Calculated properties

Q: What does PBEsol give for BaVMnP2 (space group No. 119) (-2.25% isotropic strain within the (001) plane)?
A: The density of states N(E) averaged over approximately E_F ± 0.2 eV is 0.565 states/eV per atom, the near-E_F spin polarization is -20.31 %, the largest atomic spin magnetic moment is 1.493 Bohr magnetons, the strain-induced change in total energy is 4.025 meV per atom and the average in-plane stress (σ_xx + σ_yy)/2 (tensile > 0) is -1.512 GPa.

Q: What does PBEsol give for Ni3CoInBi (space group P-6m2)?
A: The density of states N(E) averaged over approximately E_F ± 0.2 eV is 0.806 states/eV per atom, the shear modulus (VRH average) is 30.48 GPa, the VRH-averaged elastic modulus E is 85.84 GPa, the C11 is 224.0 GPa, the C12 is 190.0 GPa and the C13 is 73.55 GPa.

Q: What does SCAN+rVV10 give for Ca2SnPbAsP (space group No. 99) ((001)-plane biaxial strain: +3%, cell clamped out of plane)?
A: The density of states N(E) averaged over approximately E_F ± 0.2 eV is 0.253 states/eV per atom.

Task: estimate the r2SCAN result for VCu8 (space group I4/mmm) (+4.5% uniaxial strain along [001], other dimensions held) (remark: not the ground state).
Answer: density of states N(E) averaged over approximately E_F ± 0.2 eV 0.417 states/eV per atom, near-E_F spin polarization 20.42 %, largest atomic spin magnetic moment 2.171 Bohr magnetons, strain-induced change in total energy 13.63 meV per atom and stress along the uniaxial loading direction (positive for tension) 7.955 GPa

Q: What does optB88-vdW give for Nb6MoOs (space group No. 47)?
A: The density of states N(E) averaged over approximately E_F ± 0.2 eV is 0.664 states/eV per atom.

Task: estimate the HSE06 result for NiAs-type TiS (at 3 gigapascals) (remark: doubtful: the average over energy may be far from the value at the Fermi level itself, and can even change the other way).
Answer: density of states N(E) averaged over approximately E_F ± 0.2 eV 0.337 states/eV per atom

Q: What does MS-PBEl give for YMnRuGe2 (space group I-4m2)?
A: The density of states N(E) averaged over approximately E_F ± 0.2 eV is 0.277 states/eV per atom, the near-E_F spin polarization is 24.83 % and the largest atomic spin magnetic moment is 3.005 Bohr magnetons.

Task: estimate the OFR2 result for CrPd2Ag (space group No. 123).
Answer: density of states N(E) averaged over approximately E_F ± 0.2 eV 0.701 states/eV per atom, mean Fermi velocity ⟨v_F⟩ 3.719 10⁵ m/s, near-E_F spin polarization 64.39 % and largest atomic spin magnetic moment 3.420 Bohr magnetons

Task: estimate the PBEsol result for Ti2Co3Al (space group No. 123) (-0.75% isotropic strain within the (001) plane).
Answer: density of states N(E) averaged over approximately E_F ± 0.2 eV 0.801 states/eV per atom, near-E_F spin polarization 20.96 %, largest atomic spin magnetic moment 0.833 Bohr magnetons, magnetocrystalline anisotropy energy (positive for an easy axis) -0.003 meV per atom, MCA energy density (+ easy axis, − easy plane) -0.045 MJ/m³ and atomic orbital magnetic moment (most magnetic element) 0.019 Bohr magnetons

Q: What does MS2 give for AuGeSb (space group F-43m) (+3% uniaxial strain along [110], other dimensions held)?
A: The density of states N(E) averaged over approximately E_F ± 0.2 eV is 0.268 states/eV per atom, the mean Fermi velocity ⟨v_F⟩ is 7.570 10⁵ m/s, the strain-induced change in total energy is 6.613 meV per atom and the stress along the uniaxial loading direction (positive for tension) is 3.219 GPa.

Task: estimate the PBEsol result for Sn2SiGe2 (space group R3m) (-2.4% biaxial strain in the (0001) plane).
Answer: density of states N(E) averaged over approximately E_F ± 0.2 eV 0.149 states/eV per atom, strain-induced change in total energy 11.80 meV per atom and average in-plane stress (σ_xx + σ_yy)/2 (tensile > 0) -3.014 GPa

Task: estimate the PBEsol result for MoTlF6 (space group No. 148).
Answer: density of states N(E) averaged over approximately E_F ± 0.2 eV 1.010 states/eV per atom, near-E_F spin polarization 100 %, C11 1.75 GPa, C12 -0.75 GPa, C13 1.37 GPa and C33 5.46 GPa

Task: estimate the BEEF-vdW result for La2ScInN (space group No. 123).
Answer: density of states N(E) averaged over approximately E_F ± 0.2 eV 0.899 states/eV per atom, shear modulus (VRH average) 39.36 GPa, VRH-averaged elastic modulus E 99.61 GPa, C11 130.0 GPa, C12 14.80 GPa and C13 58.63 GPa

Q: What does r2SCAN+SOC give for Heusler UNi2In?
A: The density of states N(E) averaged over approximately E_F ± 0.2 eV is 1.310 states/eV per atom.

Q: What does PBEsol give for Co4Ga3Sn (space group P4/mmm)?
A: The density of states N(E) averaged over approximately E_F ± 0.2 eV is 0.656 states/eV per atom.

Q: What does vdW-DF-cx give for PdNb2Te6 (space group No. 12) (uniaxial ε_[010] = -4.5%, ε_⊥ = 0)?
A: The density of states N(E) averaged over approximately E_F ± 0.2 eV is 0.241 states/eV per atom.

Task: estimate the PBEsol result for ordered GaAsSe1.5Te1.5 (space group No. 10) (uniaxial ε_[010] = +1%, ε_⊥ = 0).
Answer: density of states N(E) averaged over approximately E_F ± 0.2 eV 0.297 states/eV per atom

Task: estimate the MS2 result for LaPtInO6 (space group No. 149).
Answer: density of states N(E) averaged over approximately E_F ± 0.2 eV 0.807 states/eV per atom

Task: estimate the r2SCAN+rVV10 result for ScHfPd4Si2 (space group No. 38).
Answer: density of states N(E) averaged over approximately E_F ± 0.2 eV 0.414 states/eV per atom

Q: What does PBEsol give for AgTeS2 (space group Pmn21) (-1% biaxial strain in the (010) plane) (remark: doubtful: the average over energy may be far from the value at the Fermi level itself, and can even change the other way)?
A: The density of states N(E) averaged over approximately E_F ± 0.2 eV is 0.241 states/eV per atom.

Q: What does optB88-vdW give for Pd3Sn4 (space group No. 166)?
A: The density of states N(E) averaged over approximately E_F ± 0.2 eV is 0.380 states/eV per atom.

Task: estimate the LDA result for antiperovskite Lu3AlC (using the Lu3TlC cell parameters).
Answer: density of states N(E) averaged over approximately E_F ± 0.2 eV 0.244 states/eV per atom

Task: estimate the optB88-vdW result for Sc3FeGa3Ge2 (space group No. 189).
Answer: density of states N(E) averaged over approximately E_F ± 0.2 eV 0.354 states/eV per atom

Q: What does r2SCAN give for LaYNi4Ga2 (space group P-6m2)?
A: The density of states N(E) averaged over approximately E_F ± 0.2 eV is 0.607 states/eV per atom, the shear modulus (VRH average) is 35.89 GPa, the VRH-averaged elastic modulus E is 95.53 GPa, the C11 is 188.3 GPa, the C12 is 83.79 GPa and the C13 is 56.56 GPa.

Q: What does PBEsol give for Co2PdGeSi2 (space group No. 123) (at 6 gigapascals)?
A: The density of states N(E) averaged over approximately E_F ± 0.2 eV is 0.653 states/eV per atom, the near-E_F spin polarization is -35.24 % and the largest atomic spin magnetic moment is 0.469 Bohr magnetons.

Q: What does revTPSS give for Ti3Rh4Ni (space group P4/mmm) (remark: doubtful: the average over energy may be far from the value at the Fermi level itself, and can even change the other way)?
A: The density of states N(E) averaged over approximately E_F ± 0.2 eV is 0.561 states/eV per atom.

Q: What does HSE06 give for γ′-Pt3Al?
A: The density of states N(E) averaged over approximately E_F ± 0.2 eV is 0.511 states/eV per atom and the mean Fermi velocity ⟨v_F⟩ is 5.235 10⁵ m/s.

Task: estimate the HSE06 result for L21-TiNi2Al.
Answer: density of states N(E) averaged over approximately E_F ± 0.2 eV 0.625 states/eV per atom and mean Fermi velocity ⟨v_F⟩ 3.843 10⁵ m/s

Task: estimate the r2SCAN+SOC result for MgVN2 (space group No. 194) (using the MgMoN2 cell parameters).
Answer: density of states N(E) averaged over approximately E_F ± 0.2 eV 0.167 states/eV per atom, largest atomic spin magnetic moment 0.978 Bohr magnetons and magnitude of the largest atomic orbital magnetic moment 0.006 Bohr magnetons

Q: What does BEEF-vdW give for TaRh (space group P21/m)?
A: The density of states N(E) averaged over approximately E_F ± 0.2 eV is 0.714 states/eV per atom, the mean Fermi velocity ⟨v_F⟩ is 4.470 10⁵ m/s, the shear modulus (VRH average) is 75.72 GPa, the VRH-averaged elastic modulus E is 204.2 GPa, the ν (Hill average) is 0.348 and the aggregate compressional wave velocity V_P is 4.728 km/s.

Task: estimate the r2SCAN result for AuCuIn2Si4 (space group No. 156) (remark: doubtful).
Answer: density of states N(E) averaged over approximately E_F ± 0.2 eV 0.408 states/eV per atom

Q: What does HSE06 give for Au5In2Sn2 (space group P-3m1) (at 2 GPa) (remark: doubtful)?
A: The density of states N(E) averaged over approximately E_F ± 0.2 eV is 0.294 states/eV per atom.